Computed values

* intermetallic MnRh2Sn (I4/mmm, No. 139): HSE06 N(E) within ~0.4 eV of E_F 0.197 states/eV per atom, shear modulus (VRH average) 78.59 GPa, aggregate Young's modulus Y (VRH) 206.0 GPa, Γ-point frequency of the computational cell's topmost phonon branch 236.9 cm⁻¹, largest atomic spin magnetic moment 4.382 μB, Voigt-Reuss-Hill Poisson ratio ν_VRH 0.311